{"formula": "K1 O6 Pb2 Sc1", "sg": "Amm2", "xc": "PW91+U", "theoretical Eg [eV]": 0.0}
{"formula": "Nb1 Si4 Ti2 Zr1", "sg": "Pmm2", "case": "at p = 2.5 GPa", "xc": "r²SCAN", "theoretical Eg [eV]": 0.0}
{"formula": "Cu7 In1 O4", "sg": "C2/m", "case": "-1% [001] uniaxial strain", "xc": "HSE06+D4", "theoretical Eg [eV]": 1.3}
{"formula": "Al2 Ta1", "sg": "P6/mmm", "xc": "PBEsol", "theoretical Eg [eV]": 0.0}
{"formula": "NiAs-type molybdenum mononitride", "case": "uniaxial strain ∥ [1-100]: +2%, transverse dimensions constant", "observed": "unstrained MoN (phase not stated): band gap 0 eV (a metal, no gap)", "xc": "PBE", "theoretical Eg [eV]": 0.0}
{"formula": "lead selenite (PbSeO3)", "sg": "P21/m", "case": "uniaxial strain ∥ [100]: +1%, transverse dimensions constant", "observed": "unstrained PbSeO3 (P21/m): band gap 3.17 eV", "xc": "PBE0@PBE", "theoretical Eg [eV]": 4.7}
{"formula": "Au3 Ir1 N1", "sg": "Pm-3m", "xc": "PBE", "theoretical Eg [eV]": 0.0}
{"formula": "C2 Si1 Sn1", "sg": "P-3m1", "xc": "r²SCAN", "theoretical Eg [eV]": 1.0}